r2SCAN predicts that VPt2Al3 (space group P-3m1) has an average volume per atom of 15 A^3/atom.